Simulation summary

With HSE06 on r²SCAN geometries, we obtain for an O atom (bonded to 1 In, 1 Ga and 1 Zn; 3.03 Å from the defect) at an O vacancy holding one H (charge +1; as H on metal; the missing O was bonded to 2 In and 2 Zn; nearest metals Zn at 1.8 Å, Zn at 1.8 Å, In at 2.6 Å, In at 2.7 Å and Ga at 2.8 Å) in a-InGaZnO4 (cooling rate 270 K/ps) (remark: such values missed their lab check; a learned potential made the glass) a NQCC C_Q for ¹⁷O of 5.65 MHz.